orthorhombic CrBAsO (Pmc2_1) / DFT-r2SCAN (remark: has imaginary modes) / largest imaginary phonon frequency: -128 cm⁻¹
trigonal BiTiSbO6 (P312) / DFT-r2SCAN / maximum phonon wavenumber: 706 cm⁻¹ / highest LO phonon frequency at Γ: 706 cm⁻¹ / first moment of the normalized phonon density of states: 353 cm⁻¹ / Debye temperature from the mean phonon frequency: 678 K / largest phonon DOS gap: 0 cm⁻¹ / zero-point vibrational energy (ZPVE): 65.7 meV per atom
FeGeS (P21/c) / DFT-r2SCAN / total (electronic + ionic) dielectric constant: 33.8
triclinic CuCr2O6 (P-1) / r2SCAN+U and HSE06 / centre of the most intense infrared absorption band: 495 cm⁻¹ / intensity of the strongest IR band: 2481 km/mol / total integrated IR intensity: 7334 km/mol / largest ωLO among the polar modes: 1004 cm⁻¹
rhombohedral CaBi2PdO6 (R3) / DFT-r2SCAN / specific heat capacity at constant volume cV (T = 298 K): 0.310 J g⁻¹ K⁻¹
triclinic Ag5AsSe4 (P1), electrons in the conduction band / HSE06+SOC / (S²σ/τ)_max at T = 300 K: 12 ×10¹⁰ W/(m K² s) / (S²σ/τ)_max at T = 600 K: 32 ×10¹⁰ W/(m K² s) / (S²σ/τ)_max at T = 900 K: 49 ×10¹⁰ W/(m K² s)
Sr3Mn2O7 (I4/mmm), at 300 K / r2SCAN+U / median free path ℓ of the phonons that carry heat: 32 nm / median group velocity vg of the heat carriers: 3.7 km/s / median lifetime of heat-carrying phonons: 8.8 ps
triclinic MgW4O12 (P1) / r2SCAN+U and HSE06 (remark: signs depend on the cell's orientation) / piezoelectric strain constant d21: -4.2 pC/N / piezoelectric strain constant d22: -10.0 pC/N / piezoelectric strain constant d23: 8.0 pC/N / piezoelectric strain constant d24: -5.2 pC/N / piezoelectric strain constant d25: 0.7 pC/N / piezoelectric strain constant d26: 7.7 pC/N
Cr3(PO4)2 (P-1) / r2SCAN+U and HSE06 / ε∞: 3.11 / ionic part of the relative permittivity: 3.54 / index of refraction (n): 1.76 / Δn: 0.065 / R (below Eg): 0.076 / electronic dipole polarizability: 15.3 Å³ per formula unit
rhombohedral tin(IV) sulfide (R-3m), electrons in the conduction band / r2SCAN+SOC / (S²σ/τ)_max at T = 300 K: 15 ×10¹⁰ W/(m K² s) / (S²σ/τ)_max at T = 600 K: 42 ×10¹⁰ W/(m K² s) / (S²σ/τ)_max at T = 900 K: 70 ×10¹⁰ W/(m K² s)
hexagonal LaAu2 (P6/mmm) / DFT-r2SCAN / electrical resistivity at 300 K: 32.0 μΩ·cm
tetragonal La2Cu2O2SeS (P4mm) / DFT-r2SCAN / max. EO coefficient rij: 1.69 pm/V / maximum n³r: 29.2 pm/V / maximum electro-optic figure of merit n³r/ε (ε along the field): 1.34 pm/V